Mo6MnFeAl4 [I4mm] was studied in PET-OMat-S (machine-learned potential), where its bulk modulus B equals 176 GPa.
Within DFT (PBEsol), a substitutional Zr impurity at the Al site (Zr_Al) (4-fold site) in theta-aluminum oxide (1 in 12) is found to have a net μ_spin per cell of 1 μ_B and a highest spin magnetic moment among all atomic sites of 0.900 μ_B.
Within DFT (PBE), ZrGe (zirconium monogermanide) [Pnma] is found to have a length of lattice vector a of 7.106 Å, a lattice parameter b of 3.941 Å, a unit-cell edge length c of 5.424 Å, a density ρ of 7.164 g cm⁻³, a mean nearest-neighbour distance of 2.713 Å and a shortest interatomic distance of 2.672 Å.
Within HSE06 hybrid DFT, ordered Sn0.0625Ge0.0625Si0.875 [Amm2] (remark: doubtful: it includes the strain energy of another functional's geometry) is found to have an E_mix (ref. GeSi7 and SnSi7, both Pmm2) of 3.447 meV per atom.